amorphous InGaZnO4, O atom (neighbours Ga at 1.85 Å (which has 4 O), Ga at 1.95 Å (5 O), In at 2.11 Å (4 O); 2.51 Å from the defect) at an O vacancy (charge +1; the missing O was bonded to 3 In and 1 Ga; nearest metals In at 2.1 Å, In at 2.2 Å, In at 2.3 Å, Ga at 2.3 Å and Ga at 3.3 Å)
functional: LAK on r2SCAN geometries
remark: a learned potential made the glass; it may ionize in a larger cell; this form is never the stable one in HSE06
s-projected atomic spin population (PAW sphere): 0.007 electrons
on-site p spin magnetisation within the PAW radius: 0.034 electrons

amorphous InGaO_x (In/Ga = 1/5), Ga atom (neighbours O at 1.88, 1.90, 1.98, 1.98 and 2.01 Å; nearest metal Ga at 2.88 Å; 4.74 Å from the defect) at an O vacancy holding one H (charge 0; as H on metal; the missing O was bonded to 3 Ga; nearest metals Ga at 1.9 Å, Ga at 1.9 Å, Ga at 2.0 Å, Ga at 3.1 Å and Ga at 3.6 Å)
functional: r²SCAN
remark: a learned potential made the glass; this form is never the stable one in HSE06
s-projected atomic spin population (PAW sphere): 0.003 electrons
on-site p spin magnetisation within the PAW radius: 0.001 electrons
on-site d spin population (PAW sphere): 0.000 electrons